Calculated properties

| Formula | System | Theory | Remark | Onset of the O K-edge absorption (where the cross-section reaches 0.25 Mb) [eV] | Centroid of the O K-edge absorption (over 528 to 548 eV) [eV] | Peak energy of the O K-edge absorption (1st of 2 peaks) [eV] | Peak energy of the O K-edge absorption (2nd of 2 peaks) [eV] |
|---|---|---|---|---|---|---|---|
| amorphous InGaZnO4 of low density (5.24 g/cm³) | O atom (of a hydroxyl; neighbours Zn at 2.11 Å (which has 4 O), In at 2.28 Å (6 O), In at 2.37 Å (6 O); H at 0.975 Å; 0.97 Å from the defect) at interstitial H (charge +1; as a hydroxyl; nearest metals Zn at 2.5 Å, Zn at 2.5 Å, In at 2.8 Å, In at 2.8 Å and Ga at 2.9 Å), 1 eV broadening, energy scale calibrated to ZnO's measured peak | r²SCAN with half a core hole | such values missed their lab check; a learned potential made the glass; includes a lasting rearrangement of the glass | 533.40 | 539.58 | 536.8 | 538.9 |